Computed values

Within SevenNet-0 (machine-learned potential), Y8ON3 (C222) is found to have a volume of 20.7 Å³ per atom.
Within SevenNet-l3i5+D3(BJ) (machine-learned potential), ordered Ta0.25Nb1.75O3 (R3) is found to have an energy of mixing from Nb2O3 and Ta2O3 in the R-3 structure of -27.98 meV/atom.
Within HSE06+D3(BJ), ordered Hf0.25Zr0.75S1.5Se0.5 (Cm) is found to have a calculated widest gap near the Fermi level of 1.052 eV and a calculated gap between filled and empty levels of 1.052 eV.
the Sc5PS4(010) surface (Immm) (10.3 Å thick) was studied in optB88-vdW, where its work function equals 2.88 eV.
Within N12-SX, the ordered HgS0.5Te0.5(110) surface (I-42d) (6.6 Å thick) (remark: doubtful: it includes the strain energy of another functional's geometry) is found to have a surface energy of 0.14 J/m².
InZrF5 (Cm) was studied in HSE06 hybrid DFT, where its calculated band gap equals 4.28 eV.
Within PET-OMAD-S+D3(BJ) (machine-learned potential), YWN3 (Pmc2_1) (remark: doubtful: it relaxed to a cell whose proportions differ from the given one's by over 8%) is found to have a volume of 12.1 Å³ per atom.
the VMn5Ga4(110) surface (P4/mmm) (4.0 Å thick) was studied in DFT (PBEsol) (remark: doubtful), where its net moment equals 1.27 μB per atom.